DFT results

DFT (LDA) predicts that Ge2As2Te5 (space group P-3m1) has a calculated direct band gap of 0.219 eV.
DFT (PBEsol) predicts that orthorhombic SnSi$_3$CGe$_3$ (space group Pmm2, #25) has a unit-cell edge length a of 3.833 Å, a unit cell dimension b of 7.563 Å, a cell length c of 5.409 Å, a mass per unit volume of 4.584 g/cm^3 and a mean nearest-neighbor separation of 2.175 Å.
DFT (PBE) predicts that HfW2N3 (space group P-3m1) (at 4 GPa) has a density of states within about 0.2 eV of the Fermi energy of 0.409 states/eV per atom.
MACE-MPA-0 (machine-learned potential) gives SiZr2TiO8 (space group C2/m) an isotropic shear modulus μ (Hill approximation) of 104.6 GPa and a Young's modulus (Voigt–Reuss–Hill average) of 269.5 GPa.
DFT (PBE) predicts that Au3Pd (space group Pmmn) has a mean atomic volume of 17.3 Å³ per atom.
MACE-MPA-0 (machine-learned potential) predicts that WO3 (space group Pm-3m) (-2% uniaxial strain along [001]) (remark: without LO-TO splitting) has a top zone-centre optical mode of 659 cm^-1.
DFT (r2SCAN) predicts that α2-Ti$_3$Ga has a mass per unit volume of 5.475 g/cm^3, a mean nearest-neighbor separation of 2.784 Å, a unit-cell edge length a of 5.687 Å, a cell length c of 4.620 Å and a ⟨d⟩ from the Ga site to its 12 NNs of 2.828 Å. Experimentally, Ti3Ga (P63/mmc) has a = 5.76 Å (D0_19 (Ni3Sn type)).
rev-vdW-DF2 gives rhombohedral LaCeB$_6$C$_6$ (space group R3m, #160) (remark: doubtful) a density of states within about 0.4 eV of the Fermi energy of 0.488 states/eV per atom.
GW (G0W0 from PBEsol) gives trigonal Al$_4$Te$_2$SeS (space group P3m1, #156) ((0001)-plane biaxial strain: +3%, cell clamped out of plane) a calculated band-gap energy of 1.50 eV.
SCAN gives Si3GeO8 (space group C2) (+3.38% shear strain between [010] and [001]) a directionally averaged hole effective mass (harmonic mean) of 2.530 mₑ.
PET-MAD-S 1.6 (machine-learned potential) predicts that monoclinic LiAsSe$_2$ (space group C2/m, #12) (initial space group P$\bar{1}$) has a formation energy from the elements of -0.63 eV per atom.
MACE-MPA-0 (machine-learned potential) predicts that cubic Ni$_2$MgGe (space group Fm$\bar{3}$m, #225) has a lowest zone-centre optic mode frequency (negative when imaginary) of 127.5 cm^-1.
DFT (LDA) gives orthorhombic LiAg$_3$ (space group Cmmm, #65) a mass per unit volume of 8.860 g/cm^3, a mean nearest-neighbor separation of 2.790 Å, a unit-cell edge length a of 5.593 Å, a unit cell dimension b of 7.817 Å, a cell length c of 2.834 Å and a ⟨d⟩ from the Li site to its 12 NNs of 2.798 Å.
DFT (PBE) predicts that rhombohedral Gd$_2$SeP (space group R$\bar{3}$m, #166) ((0001) in-plane biaxial strain of +0.5%) has a mean Fermi velocity ⟨v$_F$⟩ of 4.048 10⁵ m/s and a largest single-site spin moment (m$_{max}$) of 6.933 Bohr magnetons.
SevenNet-l3i5 (machine-learned potential) predicts that trigonal MgZnO$_2$ (space group P3m1, #156) has an isotropic shear modulus μ (Hill approximation) of 42.77 GPa, a Young's modulus (Voigt–Reuss–Hill average) of 114.7 GPa, a second-order elastic constant C$_{11}$ of 185.6 GPa, a second-order elastic constant C$_{12}$ of 101.1 GPa, a second-order elastic constant C$_{13}$ of 86.76 GPa and a second-order elastic constant C$_{33}$ of 164.6 GPa.
HSEsol gives monoclinic Pb$_3$Ti$_2$SnO$_9$ (space group Cm, #8) a calculated direct band gap of 3.337 eV.